DFT results

At the RPBE level, Mg diffusion along a Σ9 symmetric tilt grain boundary in bcc Mo with (114) boundary plane and [1-10] tilt axis (remark: the same calculation in r2SCAN missed its lab check) shows an Em(Mg_Mo–V_Mo) along [1-10] of 2.21 eV, an Em(Mg_Mo–V_Mo) along [22-1] of 2.51 eV and a Mg interstitial(cy) migration barrier along [22-1] of 2.22 eV.